Q: What does RPBE+D4 give for diffusion of the Mo vacancy in bulk tetragonal MoSi2 (remark: the same calculation in r2SCAN missed its lab check; its electronic state is unsure; its dispersion energy is unsure)?
A: The energy barrier for migration is 5.60 eV.

Q: What does DFT (PBEsol) give for Au_i diffusion in gallium phosphide (GaP) (path: the lowest for long-range travel, charge -1) (remark: not checked against measurements)?
A: The diffusion energy barrier is 0.93 eV.

Task: estimate the r2SCAN meta-GGA result for Pd_i diffusion in hexagonal vanadium aluminum carbide (V2AlC) (space group P6_3/mmc, no. 194) (remark: not checked against measurements).
Answer: barrier to migration parallel to the (001) plane 0.47 eV, upper limit on the migration energy for diffusion in all three dimensions 9.29 eV and highest saddle-point energy along the Pd diffusion path relative to bulk Pd 2.53 eV

Task: estimate the PBEsol on r²SCAN geometries result for vacancy-mediated migration of Bi in hexagonal palladium silicide (Pd2Si) (space group P-62m, no. 189) (on the Pd sublattice, in a pair with one Pd vacancy) (remark: not checked against measurements; activation energies built on it missed their lab check).
Answer: barrier to migration parallel to the (001) plane 1.44 eV, upper limit on the migration energy for diffusion in all three dimensions 2.51 eV and energy of the highest solute–vacancy exchange transition state above the lowest-energy solute–vacancy pair 1.26 eV